1. BaPdS₂ (Cmcm): hybrid DFT (HSE06) theoretical bandgap energy 1.22 eV
2. DyCd₈ (I4/mmm): DFT (r2SCAN) (remark: 4f levels left out) theoretical bandgap energy 0.00 eV
3. β-tantalum metal (P4₂/mnm): DFT (r2SCAN) theoretical bandgap energy 0.00 eV [experiment: Ta (phase not stated): band gap 0 eV (a metal, no gap)]
4. HfTaRe (Imma): DFT (r2SCAN) theoretical bandgap energy 0.00 eV